SrSiS3 in C2/m was studied in DFT-r2SCAN, where its computed min. direct gap equals 3.37 eV. Within DFT-HSE06, tetragonal Ce2PaO4Se in No. 123 is found to have a computed min. direct gap of 0.76 eV.